Calculated properties

- AlIn₃Ti₄ in P4/mmm, #123: r2SCAN E_f -0.30 eV per atom
- HgTlPF₆ in Cm, #8: r2SCAN+rVV10 E_f -2.37 eV per atom
- Nb₆ScTl₂Cl₁₈ in R-3, #148: r2SCAN E_f -1.62 eV per atom
- SnPt₁₂Y₃ in P4/mmm, #123: r2SCAN E_f -0.89 eV per atom
- Cs2NaMo3F12 in R-3m: r2SCAN+U E_f -2.91 eV per atom
- ZrNa₂GeTe₄ in P2/m, #10: r2SCAN+rVV10 E_f -0.85 eV per atom
- Tl₃AtBr₂ in Immm, #71: r2SCAN+rVV10 E_f -0.79 eV per atom
- BaPt5Ge3 in Cmcm: r2SCAN E_f -0.68 eV per atom